Simulation summary

| Formula | Symmetry | Case | Theory | Remark | Result |
|---|---|---|---|---|---|
| Pb<sub>2</sub>ZrGeO<sub>6</sub> | Amm2 | ε<sub>biax</sub> = -3.6% in the (100) plane | DFT-PBE | - | strain energy 11.84 meV atom⁻¹; mean biaxial stress (tension positive) -4.116 GPa |
| Ga2SbBi | R3m | - | MACE-MPA-0 (machine-learned potential) | - | atomic volume 31.2 A^3/atom |
| Sr<sub>2</sub>TiFeO<sub>6</sub> | Fm-3m | - | DFT-PBEsol | doubtful | polycrystalline P-wave velocity 7.872 km/s; transverse wave speed c<sub>T</sub> in a polycrystalline solid 4.570 km/s; Debye temperature derived from elastic moduli 678.1 K |
| Ge4Se3Te | P4mm | - | DFT-r2SCAN | doubtful: it includes the strain energy of another functional's geometry | formation energy from the elements -0.11 eV per atom |